DFT results

PBEsol predicts that ordered K0.25Rb0.75BrF (space group Amm2) has an average high-frequency dielectric constant of 2.857 and a direction-averaged n(0) of 1.690.